DFT results

FePd6Zn5 [C2/m, monoclinic]; DFT-PBEsol; net moment: 0.29 μB per atom